Simulation summary

formula & space group & method & volume per atom [Å3/atom] \\
\hline
orthorhombic Pt3 Rh1 & Fmmm & SCAN+rVV10 & 14.4 \\